Computed values

- gas-phase reaction InMe2(NEt2) → InMe2 + NEt2: a collision-limit estimate on CCSD(T)//PBE0-D3(BJ) (remark: not checked against measurements) log10 of the upper-bound first-order rate constant (s⁻¹) in the high-pressure limit at 200 °C -9.9, log10 of the upper-bound first-order rate constant (s⁻¹) in the high-pressure limit at 300 °C -4.7, log10 of the upper-bound first-order rate constant (s⁻¹) in the high-pressure limit at 400 °C -1.0
- gas-phase reaction In(vinyl)Cl2 → InCl2 + vinyl: a collision-limit estimate on ωB97M(2)//PBE0-D3(BJ) (remark: not checked against measurements) log10 of the upper-bound first-order rate constant (s⁻¹) in the high-pressure limit at 200 °C -13.9, log10 of the upper-bound first-order rate constant (s⁻¹) in the high-pressure limit at 300 °C -8.2, log10 of the upper-bound first-order rate constant (s⁻¹) in the high-pressure limit at 400 °C -4.1
- gas-phase reaction NbCl4Br → NbCl4 + Br: a collision-limit estimate on CCSD(T)//PBE0-D3(BJ) (remark: not checked against measurements) log10 of the upper-bound first-order rate constant (s⁻¹) in the high-pressure limit at 200 °C -6.7, log10 of the upper-bound first-order rate constant (s⁻¹) in the high-pressure limit at 300 °C -2.7, log10 of the upper-bound first-order rate constant (s⁻¹) in the high-pressure limit at 400 °C 0.2
- gas-phase reaction HfCl(OiPr)3 → HfCl(OiPr)2 + OiPr: a collision-limit estimate on ωB97M(2)//PBE0-D3(BJ) (remark: not checked against measurements) log10 of the upper-bound first-order rate constant (s⁻¹) in the high-pressure limit at 200 °C -36.2, log10 of the upper-bound first-order rate constant (s⁻¹) in the high-pressure limit at 300 °C -26.4, log10 of the upper-bound first-order rate constant (s⁻¹) in the high-pressure limit at 400 °C -19.5
- gas-phase reaction [ZnMe(NMe2)]2 → 2 ZnMe(NMe2): a collision-limit estimate on PBE0-D3(BJ) (remark: not checked against measurements) log10 of the upper-bound first-order rate constant (s⁻¹) in the high-pressure limit at 200 °C 5.1, log10 of the upper-bound first-order rate constant (s⁻¹) in the high-pressure limit at 300 °C 7.4, log10 of the upper-bound first-order rate constant (s⁻¹) in the high-pressure limit at 400 °C 9.1
- gas-phase reaction WCl2 → WCl + Cl: a collision-limit estimate on ωB97M-V//PBE0-D3(BJ) (remark: not checked against measurements; a ground state's spin is unsure) log10 of the upper-bound first-order rate constant (s⁻¹) in the high-pressure limit at 200 °C -32.8, log10 of the upper-bound first-order rate constant (s⁻¹) in the high-pressure limit at 300 °C -24.3, log10 of the upper-bound first-order rate constant (s⁻¹) in the high-pressure limit at 400 °C -18.4
- gas-phase reaction YCp3(NHMe2) → YCp3 + HNMe2: a collision-limit estimate on ωB97M-V//PBE0-D3(BJ) (remark: not checked against measurements) log10 of the upper-bound first-order rate constant (s⁻¹) in the high-pressure limit at 200 °C 9.8, log10 of the upper-bound first-order rate constant (s⁻¹) in the high-pressure limit at 300 °C 11.3, log10 of the upper-bound first-order rate constant (s⁻¹) in the high-pressure limit at 400 °C 12.3
- gas-phase reaction CF → C + F: a collision-limit estimate on CCSD(T)//PBE0-D3(BJ) (remark: not checked against measurements) log10 of the upper-bound first-order rate constant (s⁻¹) in the high-pressure limit at 200 °C -43.9, log10 of the upper-bound first-order rate constant (s⁻¹) in the high-pressure limit at 300 °C -33.5, log10 of the upper-bound first-order rate constant (s⁻¹) in the high-pressure limit at 400 °C -26.2
- gas-phase reaction Lu(OMe)3 → Lu(OMe)2 + OMe: a collision-limit estimate on PBE0-D3(BJ) (remark: not checked against measurements) log10 of the upper-bound first-order rate constant (s⁻¹) in the high-pressure limit at 200 °C -28.6, log10 of the upper-bound first-order rate constant (s⁻¹) in the high-pressure limit at 300 °C -20.5, log10 of the upper-bound first-order rate constant (s⁻¹) in the high-pressure limit at 400 °C -14.8
- the gas-phase reaction SnMe3(OAc) → SnMe3 + OAc: a collision-limit estimate on ωB97M-V//PBE0-D3(BJ) (remark: not checked against measurements) log10 of the upper-bound first-order rate constant (s⁻¹) in the high-pressure limit at 200 °C -25.9, log10 of the upper-bound first-order rate constant (s⁻¹) in the high-pressure limit at 300 °C -18.0, log10 of the upper-bound first-order rate constant (s⁻¹) in the high-pressure limit at 400 °C -12.4
- gas-phase reaction GaH2Me → GaHMe + H: a collision-limit estimate on ωB97M(2)//PBE0-D3(BJ) (remark: not checked against measurements) log10 of the upper-bound first-order rate constant (s⁻¹) in the high-pressure limit at 200 °C -20.2, log10 of the upper-bound first-order rate constant (s⁻¹) in the high-pressure limit at 300 °C -13.6, log10 of the upper-bound first-order rate constant (s⁻¹) in the high-pressure limit at 400 °C -9.0
- gas-phase reaction Ga(SMe)3 → Ga(SMe)2 + SMe: a collision-limit estimate on r2SCAN-D4//PBE0-D3(BJ) (remark: not checked against measurements) log10 of the upper-bound first-order rate constant (s⁻¹) in the high-pressure limit at 200 °C -15.0, log10 of the upper-bound first-order rate constant (s⁻¹) in the high-pressure limit at 300 °C -9.0, log10 of the upper-bound first-order rate constant (s⁻¹) in the high-pressure limit at 400 °C -4.7
- the gas-phase reaction SeMe(SiH3) → SeMe + SiH3: a collision-limit estimate on ωB97M-V//PBE0-D3(BJ) (remark: not checked against measurements) log10 of the upper-bound first-order rate constant (s⁻¹) in the high-pressure limit at 200 °C -16.1, log10 of the upper-bound first-order rate constant (s⁻¹) in the high-pressure limit at 300 °C -10.2, log10 of the upper-bound first-order rate constant (s⁻¹) in the high-pressure limit at 400 °C -6.1
- gas-phase reaction GeMe2(NMe2)2 → GeMe2(NMe2) + NMe2: a collision-limit estimate on r2SCAN-D4//PBE0-D3(BJ) (remark: not checked against measurements) log10 of the upper-bound first-order rate constant (s⁻¹) in the high-pressure limit at 200 °C -9.7, log10 of the upper-bound first-order rate constant (s⁻¹) in the high-pressure limit at 300 °C -4.5, log10 of the upper-bound first-order rate constant (s⁻¹) in the high-pressure limit at 400 °C -0.8
- gas-phase reaction AlH2(CF3) → AlH2 + CF3: a collision-limit estimate on CCSD(T)//PBE0-D3(BJ) (remark: not checked against measurements) log10 of the upper-bound first-order rate constant (s⁻¹) in the high-pressure limit at 200 °C -19.2, log10 of the upper-bound first-order rate constant (s⁻¹) in the high-pressure limit at 300 °C -12.8, log10 of the upper-bound first-order rate constant (s⁻¹) in the high-pressure limit at 400 °C -8.4
- gas-phase reaction Ga(NMe2)3 → Ga(NMe2)2 + NMe2: a collision-limit estimate on r2SCAN-D4//PBE0-D3(BJ) (remark: not checked against measurements) log10 of the upper-bound first-order rate constant (s⁻¹) in the high-pressure limit at 200 °C -9.9, log10 of the upper-bound first-order rate constant (s⁻¹) in the high-pressure limit at 300 °C -4.6, log10 of the upper-bound first-order rate constant (s⁻¹) in the high-pressure limit at 400 °C -0.9
- gas-phase reaction LaCl3(thf) → LaCl3 + THF, thf: tetrahydrofuran: a collision-limit estimate on CCSD(T)//PBE0-D3(BJ) (remark: not checked against measurements) log10 of the upper-bound first-order rate constant (s⁻¹) in the high-pressure limit at 200 °C 3.6, log10 of the upper-bound first-order rate constant (s⁻¹) in the high-pressure limit at 300 °C 6.2, log10 of the upper-bound first-order rate constant (s⁻¹) in the high-pressure limit at 400 °C 8.0
- gas-phase reaction IrCp(CO)(PH3) → IrCp(PH3) + CO: a collision-limit estimate on ωB97M-V//PBE0-D3(BJ) (remark: not checked against measurements; a species has a lower, rearranged form) log10 of the upper-bound first-order rate constant (s⁻¹) in the high-pressure limit at 200 °C -11.9, log10 of the upper-bound first-order rate constant (s⁻¹) in the high-pressure limit at 300 °C -6.6, log10 of the upper-bound first-order rate constant (s⁻¹) in the high-pressure limit at 400 °C -2.9
- the gas-phase reaction VO(NEt2)3 → VO(NEt2)2 + NEt2: a collision-limit estimate on ωB97M-V//PBE0-D3(BJ) (remark: not checked against measurements) log10 of the upper-bound first-order rate constant (s⁻¹) in the high-pressure limit at 200 °C -8.3, log10 of the upper-bound first-order rate constant (s⁻¹) in the high-pressure limit at 300 °C -3.2, log10 of the upper-bound first-order rate constant (s⁻¹) in the high-pressure limit at 400 °C 0.4
- gas-phase reaction InBr → In + Br: a collision-limit estimate on r2SCAN-D4//PBE0-D3(BJ) (remark: not checked against measurements; spin-orbit coupling is treated only roughly) log10 of the upper-bound first-order rate constant (s⁻¹) in the high-pressure limit at 200 °C -27.5, log10 of the upper-bound first-order rate constant (s⁻¹) in the high-pressure limit at 300 °C -20.2, log10 of the upper-bound first-order rate constant (s⁻¹) in the high-pressure limit at 400 °C -15.1
- the gas-phase reaction SiH2(NEt2)2 → SiH2(NEt2) + NEt2: a collision-limit estimate on ωB97M(2)//PBE0-D3(BJ) (remark: not checked against measurements) log10 of the upper-bound first-order rate constant (s⁻¹) in the high-pressure limit at 200 °C -22.5, log10 of the upper-bound first-order rate constant (s⁻¹) in the high-pressure limit at 300 °C -14.9, log10 of the upper-bound first-order rate constant (s⁻¹) in the high-pressure limit at 400 °C -9.6
- the gas-phase reaction TiMe3 → TiMe2 + Me: a collision-limit estimate on ωB97M(2)//PBE0-D3(BJ) (remark: not checked against measurements) log10 of the upper-bound first-order rate constant (s⁻¹) in the high-pressure limit at 200 °C -12.3, log10 of the upper-bound first-order rate constant (s⁻¹) in the high-pressure limit at 300 °C -7.1, log10 of the upper-bound first-order rate constant (s⁻¹) in the high-pressure limit at 400 °C -3.4
- gas-phase reaction Cu(EtCp)2 → Cu(EtCp) + EtCp: a collision-limit estimate on PBE0-D3(BJ) (remark: not checked against measurements; the functionals disagree widely) log10 of the upper-bound first-order rate constant (s⁻¹) in the high-pressure limit at 200 °C -3.6, log10 of the upper-bound first-order rate constant (s⁻¹) in the high-pressure limit at 300 °C 0.6, log10 of the upper-bound first-order rate constant (s⁻¹) in the high-pressure limit at 400 °C 3.5
- gas-phase reaction Mg(SiMe3)2 → Mg(SiMe3) + SiMe3: a collision-limit estimate on ωB97M(2)//PBE0-D3(BJ) (remark: not checked against measurements) log10 of the upper-bound first-order rate constant (s⁻¹) in the high-pressure limit at 200 °C -5.9, log10 of the upper-bound first-order rate constant (s⁻¹) in the high-pressure limit at 300 °C -1.6, log10 of the upper-bound first-order rate constant (s⁻¹) in the high-pressure limit at 400 °C 1.5